Calculated properties

DFT (r2SCAN) gives Al₂₄B₇FeN₃₂ (space group #1) (remark: the magnetic order is undecided) a largest atomic moment of 3.53 μB, a magnetisation of 0.09 T and a lead of parallel spins over the best other order of 0.0 meV per magnetic atom.
r2SCAN (on a learned potential's structures, which DFT didn't relax again where its forces were small, with any size correction from that potential's own relaxations) predicts that BiInO₄ (space group #65) (remark: here with no correction for the supercell's size) has a migration barrier for interstitial Cu along the easiest path of 0.124 eV.
PBEsol, at the ground state's structure gives LuO₂Rb (space group #166) an estimated depth of Ce³⁺'s 5d level below the conduction band of 0.36 eV.
DFT (r2SCAN) predicts that CoGe₂Sm (space group #63) has a formation energy of -0.64 eV per atom.
DFT (r2SCAN) predicts that Al₆CoSn₂ (space group #189) has a volume of 18.2 Å³ per atom.
DFT (r2SCAN) predicts that the (130) face of AlBa₂Ge₂ (space group #72) has a work function of 2.30 eV.
r2SCAN+rVV10 predicts that the (112) face of AsTiZr (space group #62) has a work function of 3.73 eV.
r2SCAN+U predicts that K₄Ni₃O₆ (space group #1) has a density of 3.37 g/cm³ and an energy above competing phases of 1 meV/atom.
r2SCAN, against HSE06's band edges gives In on V's site in Zn6VO4(PO4)3 (space group P1) a defect's donor level, below the conduction-band bottom of 3.22 eV, a peak of the defect's emission of 1.51 eV and a defect's classical barrier to capture of 0.40 eV.
the study of a defect (r2SCAN+rVV10, along one configuration coordinate) gives B incorporated on the C sublattice (B_C) in BiC₃CoO₃ (space group #141) a width of the defect's emission band at half its height, at 300 K of 0.41 eV and a defect's Huang-Rhys factor of 3.3.
DFT (r2SCAN) predicts that a neutral B vacancy in Sr2B2O5 (space group P21/c) has a change of the net moment by a vacancy of 1 μB.
DFT (r2SCAN) gives BeMoOs (space group #46) (remark: 52% if the elements aren't told apart) a share of the equilibrium shape on its main form of face of 27 %.